Q: What does DFT-r2SCAN give for Hg4SSe3 [P3m1, #156] (same cell size and shape as Cd4SSe3)?
A: The ⟨dNN⟩ is 2.614 Å and the mean bond length between the Hg site and its 4 nearest neighbours is 2.630 Å.

Task: estimate the r2SCAN+D3(BJ) result for Tl2Ga2Se3Te [R3m, #160] (biaxially strained by +1.6% in the (0001) plane).
Answer: unit-cell edge length a 4.085 Å, c-axis lattice parameter 49.22 Å, ρ 6.393 g cm⁻³, ⟨dNN⟩ 2.617 Å, min. Tl–1NN distance 2.706 Å and distance from thallium to the furthest atom in its first coordination sphere 2.837 Å

Task: estimate the DD-r2SCANH result for BaLuO2Cl [P4mm, #99] (same cell size and shape as BaLaO2Cl).
Answer: computed energy band gap 5.93 eV

Q: What does PET-OMAD-S+D3(BJ) (machine-learned potential) give for LiCaN [Pnma, #62]?
A: The direction-averaged lattice contribution to the thermal conductivity at room temperature is 9.990 W/m·K and the directionally averaged lattice thermal conductivity at room temperature without isotope scattering is 10.17 W/m·K.

Task: estimate the DFT-r2SCAN result for Pt5GaP [P4/mmm, #123] ([110] axis strained by -4.5%, remaining dimensions unchanged) (remark: without LO-TO splitting).
Answer: ω_max(Γ) 391 cm-1

Task: estimate the PBEsol0 result for Mg2As2O7 [C2/m] (at 15 GPa).
Answer: computed energy band gap 7.01 eV

Task: estimate the DFT-HSE06 result for CaAgCuSi2 [I-4m2, #119] (at 4.5 gigapascals).
Answer: computed energy band gap 0.00 eV

Q: What does DFT-PBEsol give for rock-salt MgSe [Fm-3m]?
A: The cell volume per atom is 20.2 Å³ per atom.

Q: What does DFT-r2SCAN give for Hf2TaTiN2 [Amm2] (on the lattice of Hf2ZrTiN2)?
A: The ⟨dNN⟩ is 2.178 Å and the mean bond length between the Ta site and its 3 nearest neighbours is 2.223 Å.

Q: What does DFT-PBEsol give for Gd3RbK2S6 [C2/m, #12]?
A: The bulk modulus is 45 GPa.

Q: What does DFT-r2SCAN give for Sr2CdP2 [P3m1, #156]?
A: The heat of formation is -0.99 eV atom⁻¹.

Task: estimate the rVV10 result for TiSn3Te4S4 [P2/m].
Answer: density of states within about 0.4 eV of the Fermi energy 0.436 states/eV per atom and highest phonon frequency at q = 0 for the cell used in the calculation 275.6 cm-1

Q: What does DFT-PBEsol give for Cs2SeCl4Br2 [I4/mmm] (-1.5% biaxial strain in the (001) plane) (remark: without LO-TO splitting)?
A: The ω_max(Γ) is 263 cm-1.

Task: estimate the DFT (LDA) result for lithium stannate [Cmmm, #65] ([100] axis strained uniaxially by +2.4%).
Answer: computed smallest direct gap 2.507 eV

Task: estimate the DFT-HSE06 result for BeOsSn [I4mm, #107].
Answer: computed smallest direct gap 1.611 eV and hole effective mass (harmonic mean over directions) 0.178 m₀

Q: What does DFT (LDA) give for ScTiAu4Al2 [P4/mmm, #123]?
A: The cell volume per atom is 16.3 Å³ per atom.

Task: estimate the PET-OMAD-S (machine-learned potential) result for Ca2CdO3 [P-3m1, #164].
Answer: bulk modulus 119 GPa

Task: estimate the DFT-r2SCAN result for Ca2BiSbO6 [R-3, #148] (same cell size and shape as Ba2BiSbO6).
Answer: lowest zone-centre optic mode frequency (negative when imaginary) 69.76 cm-1

Task: estimate the r2SCAN+SOC result for Li2InAlS2Se2 [P1, #1].
Answer: hole effective mass (harmonic mean over directions) 0.705 m₀

Q: What does vdW-DF3-opt1 give for CoNi2Al3 [P-3m1, #164]?
A: The density of states within about 0.2 eV of the Fermi energy is 0.635 states/eV per atom.

Task: estimate the DFT-PBEsol result for MgNdCo2P2 [P-3m1, #164].
Answer: cell volume per atom 14.6 Å³ per atom

Task: estimate the LAK result for Si4C3Ge [P-43m, #215] (at 6 gigapascals).
Answer: computed energy band gap 0.00 eV

Task: estimate the DFT-r2SCAN result for Zr2Pt2GeSn [R3m, #160] (same cell size and shape as Ti2Pt2GeSn).
Answer: computed energy band gap 1.33 eV

Q: What does r2SCAN+SOC give for ZrCuGe [P4/nmm, #129]?
A: The cell volume per atom is 16.3 Å³ per atom.